Task: estimate the r2SCAN on HSE06 geometries result for a defect pair of a N-on-O substitution and an Y-on-Hf substitution in monoclinic HfO₂ (charge +3, spin 1/2, on the O site with 3 Hf at a mean 2.08 Å, about C1 symmetry, nucleus: O with 4 Hf at 2.12 to 2.26 Å, 2.53 Å from the atom with the most spin) (remark: in a test radical the isotropic part was over 25% off the all-electron value).
Answer: isotropic ¹⁷O hyperfine constant A_iso -10.5 MHz and anisotropic ¹⁷O hyperfine coupling constant b (A∥ = a + 2b) -3.57 MHz

Q: What does r2SCAN on HSE06 geometries give for a Ru-on-Zr substitution in monoclinic ZrO₂ (charge 0, spin 1, about C1 symmetry, nucleus: O with 1 Ru at 2.02 Å and 2 Zr at 2.12 to 2.18 Å, 2.02 Å from the atom with the most spin) (remark: in a test radical the isotropic part was over 25% off the all-electron value)?
A: The isotropic ¹⁷O hyperfine constant A_iso is -3.98 MHz and the anisotropic ¹⁷O hyperfine coupling constant b (A∥ = a + 2b) is -5.81 MHz.